| compound | symmetry | case | method | result |
|---|---|---|---|---|
| C38-type MnAlGe(1 0 0) surface | - | 5.8 Å thick | DFT (PBEsol) | average nearest-neighbor distance 2.483 angstrom; z_max − z_min of the slab's atomic positions 4.142 angstrom; closest atom–atom distance 2.439 angstrom |
| baddeleyite-type TiO2 | P21/c | (001) surface, 5.0 Å film | r2SCAN meta-GGA | average nearest-neighbor distance 1.818 angstrom; z_max − z_min of the slab's atomic positions 4.201 angstrom; closest atom–atom distance 1.790 angstrom |
| Ni3Fe intermetallic | I4/mmm, #139 | (1 0 0) slab, 7.1 Å thick | DFT (PBE) | average nearest-neighbor distance 2.446 angstrom; z_max − z_min of the slab's atomic positions 5.220 angstrom; closest atom–atom distance 2.438 angstrom |
| PdAuCu2Sn2 intermetallic | I4mm, #107 | (1 0 0) slab, 8.0 Å thick | DFT (PBE) | average nearest-neighbor distance 2.655 angstrom; z_max − z_min of the slab's atomic positions 6.157 angstrom; closest atom–atom distance 2.587 angstrom |
| monoclinic HfO2(0 0 1) surface | - | 10.3 Å thick | DFT (PBEsol) | average nearest-neighbor distance 2.004 angstrom; z_max − z_min of the slab's atomic positions 9.897 angstrom; closest atom–atom distance 1.944 angstrom |
| Ga3Te2Se | Cm | sheet, 1 layer | PBE+D3(BJ) | average nearest-neighbor distance 2.525 angstrom; distance between the outermost atomic planes 5.353 angstrom; unit cell dimension a 3.998 angstrom; unit-cell parameter b 23.08 angstrom |
| W2Mo2STe7 | Pm | sheet, 1 layer | PBE+D3(BJ) | average nearest-neighbor distance 2.657 angstrom; distance between the outermost atomic planes 10.67 angstrom; unit cell dimension a 3.391 angstrom; unit-cell parameter b 6.273 angstrom |
| Fe2Co4Ni | - | (100) film, about 10 Å thick (on the ordered crystal's own axes), with Mn for the outermost Co | DFT (PBEsol) | average nearest-neighbor distance 2.437 angstrom; distance between the outermost atomic planes 9.244 angstrom; separation between a replacement atom and the closest atom in the rest of the thin film 2.480 angstrom |